AlNdSi (space group I4<sub>1</sub>md) by PBE => mass density 5.08 g cm⁻³, decomposition energy (negative if stable) -77 meV/atom, N(E<sub>F</sub>) 0.07 per eV per atom